Simulation summary

| compound | case | functional | remark | e²qQ/h of ²⁷Al [MHz] |
|---|---|---|---|---|
| sapphire (aluminum oxide) | point defect Y_{Al}, charge +1, spin 1/2, about C1 symmetry, nucleus: Al with 5 O at 1.79 to 2.00 Å, 2.34 Å from the atom with the most spin | DD-PBE0 on HSE06 geometries | the sign means little, as η is near 1 | -6.92 |